First-principles data

We ran PBEsol on LuPO4 (P6422, hexagonal) and found that its energy relative to the P6222 phase is 0.00 meV atom⁻¹.

When SiO2 (I41/amd, tetragonal) is calculated with PBEsol (remark: doubtful), the energy relative to the P6222 phase is 119.6 meV atom⁻¹.

When rutile SnO2 (P42/mnm) is calculated with PET-OMAD-S (machine-learned potential), the energy relative to the P6222 phase is -490.5 meV atom⁻¹.